RPBE run on W in Im-3m, in hydrostatic tension finished: mean stress σm in hydrostatic tension at 0.8% mean normal strain = 6.72 GPa, mean stress σm in hydrostatic tension at 2% mean normal strain = 15.5 GPa, mean stress σm in hydrostatic tension at 4% mean normal strain = 27.0 GPa, mean stress σm in hydrostatic tension at 6% mean normal strain = 35.4 GPa, mean stress σm in hydrostatic tension at 8% mean normal strain = 41.2 GPa, mean stress σm in hydrostatic tension at 10% mean normal strain = 45.1 GPa
PBEsol run on TaN in P-6m2, WC-type structure, in hydrostatic tension finished: mean stress σm in hydrostatic tension at 0.8% mean normal strain = 8.25 GPa, mean stress σm in hydrostatic tension at 2% mean normal strain = 18.9 GPa, mean stress σm in hydrostatic tension at 4% mean normal strain = 33.0 GPa, mean stress σm in hydrostatic tension at 6% mean normal strain = 43.2 GPa, mean stress σm in hydrostatic tension at 8% mean normal strain = 50.4 GPa, mean stress σm in hydrostatic tension at 10% mean normal strain = 55.1 GPa
r²SCAN run on TiN in Fm-3m, equitriaxial tensile stress state (remark: run without spin, though a magnetic state lies lower at the highest stress) finished: mean stress σm in hydrostatic tension at 0.8% mean normal strain = 6.74 GPa, mean stress σm in hydrostatic tension at 2% mean normal strain = 15.5 GPa, mean stress σm in hydrostatic tension at 4% mean normal strain = 27.1 GPa
PBEsol run on Si3N4 in P63/m, β-Si3N4-type structure, in hydrostatic tension finished: mean stress σm in hydrostatic tension at 0.8% mean normal strain = 5.52 GPa, mean stress σm in hydrostatic tension at 2% mean normal strain = 12.8 GPa, mean stress σm in hydrostatic tension at 4% mean normal strain = 22.6 GPa, mean stress σm in hydrostatic tension at 6% mean normal strain = 30.0 GPa, mean stress σm in hydrostatic tension at 8% mean normal strain = 35.3 GPa, mean stress σm in hydrostatic tension at 10% mean normal strain = 38.9 GPa
PBEsol run on GaN in P63mc, wurtzite structure, in hydrostatic tension finished: mean stress σm in hydrostatic tension at 12% mean normal strain = 29.4 GPa, mean stress σm in hydrostatic tension at 12.5% mean normal strain = 29.5 GPa
PBEsol run on AlN in P6_3mc, wurtzite, under hydrostatic tensile stress finished: mean stress σm in hydrostatic tension at 0.8% mean normal strain = 4.59 GPa, mean stress σm in hydrostatic tension at 2% mean normal strain = 10.6 GPa, mean stress σm in hydrostatic tension at 4% mean normal strain = 18.8 GPa, mean stress σm in hydrostatic tension at 6% mean normal strain = 24.9 GPa, mean stress σm in hydrostatic tension at 8% mean normal strain = 29.4 GPa, mean stress σm in hydrostatic tension at 10% mean normal strain = 32.5 GPa
RPBE run on SiO2 in P3_121, α-quartz-type, under isotropic tensile stress (remark: past the peak, where the crystal may have given way) finished: mean stress σm in hydrostatic tension at 15.5% mean normal strain = 25.3 GPa
r²SCAN run on WSi2 in I4/mmm, C11b structure, in hydrostatic tension (remark: past the first instability in r2SCAN) finished: mean stress σm in hydrostatic tension at 10% mean normal strain = 34.4 GPa, mean stress σm in hydrostatic tension at 12% mean normal strain = 35.5 GPa, mean stress σm in hydrostatic tension at 14% mean normal strain = 34.4 GPa
RPBE run on CoSi2 in Fm-3m, cubic fluorite, under negative hydrostatic pressure finished: mean stress σm in hydrostatic tension at 12% mean normal strain = 24.3 GPa, mean stress σm in hydrostatic tension at 14% mean normal strain = 24.7 GPa, mean stress σm in hydrostatic tension at 16% mean normal strain = 24.5 GPa, mean stress σm in hydrostatic tension at 18% mean normal strain = 24.1 GPa
RPBE run on LiNbO3 in R3c, LiNbO3-type structure, in hydrostatic tension finished: mean stress σm in hydrostatic tension at 0.8% mean normal strain = 1.92 GPa, mean stress σm in hydrostatic tension at 2% mean normal strain = 4.10 GPa, mean stress σm in hydrostatic tension at 3% mean normal strain = 5.17 GPa, mean stress σm in hydrostatic tension at 4% mean normal strain = 5.56 GPa
PBEsol run on Ta in Im-3m, equitriaxial tensile stress state (remark: past the first instability in r2SCAN) finished: mean stress σm in hydrostatic tension at 20% mean normal strain = 38.0 GPa, mean stress σm in hydrostatic tension at 22% mean normal strain = 37.2 GPa
r²SCAN run on Al in Fm-3m, in hydrostatic tension finished: mean stress σm in hydrostatic tension at 12% mean normal strain = 13.6 GPa, mean stress σm in hydrostatic tension at 14% mean normal strain = 13.5 GPa, mean stress σm in hydrostatic tension at 16% mean normal strain = 13.3 GPa